{"compound": "orthorhombic SeTe2Zn3", "space_group": "Imm2, no. 44", "method": "HSE", "calculated Eg [eV]": 2.05}
{"compound": "PdAl2", "space_group": "Fm-3m", "method": "GGA-PBEsol", "V/N [Å3/atom]": 17.0}
{"compound": "rhombohedral LaLiTe2", "space_group": "R-3m, no. 166", "method": "r2SCAN+D4", "remark": "without LO-TO splitting", "ω_max(Γ) [cm⁻¹]": 200}
{"compound": "trigonal Ge3SeTe2", "space_group": "P3m1, no. 156", "method": "HSE", "V/N [Å3/atom]": 26.0}
{"compound": "trigonal Al3NiPtRh", "space_group": "P3m1, no. 156", "system": "-1.5% (0001) biaxial strain", "method": "GGA-PBEsol", "c-axis resistivity–mean free path product [10⁻¹⁶ Ω m²]": 8.387, "ΔE vs. the undeformed cell [meV per atom]": 7.079, "avg. in-plane stress (+ = tension) [GPa]": -5.825}
{"compound": "BaAu2InSn", "space_group": "I-4m2", "method": "GGA-PBEsol", "DOS near EF (about ±0.2 eV) [states/eV per atom]": 0.467, "Voigt–Reuss–Hill shear modulus [GPa]": 22.67, "modulus of elasticity (Hill average) [GPa]": 61.09, "second-order elastic constant C11 [GPa]": 98.43, "second-order elastic constant C12 [GPa]": 37.06, "second-order elastic constant C13 [GPa]": 61.15}
{"compound": "cubic AlNY3", "space_group": "Pm-3m, no. 221", "method": "PET-OMAD-S (machine-learned potential)", "polycrystalline P-wave velocity [km/s]": 6.100, "S-wave velocity of the polycrystalline material [km/s]": 3.767, "Debye temperature from elastic constants [K]": 447.3}
{"compound": "K2SrO2", "space_group": "P-3m1", "method": "GGA-PBEsol", "remark": "doubtful", "harmonic mean of the directional hole effective masses [m_0]": 2.997}